First-principles data

With G₀W₀@r²SCAN, with the vacuum from r²SCAN, we obtain for the (001) facet of Cs2Rb2BaSrTh2O8 [P2, #3] (remark: about 1.6 eV more on a face of like energy) a G0W0 electron affinity of -2.20 eV and a G₀W₀ ionization energy (IE) of the lowest-energy facet of 2.88 eV.

With r²SCAN, we obtain for RhCdSn [Amm2, #38] a magnetic moment per atom of 0.00 μB/atom.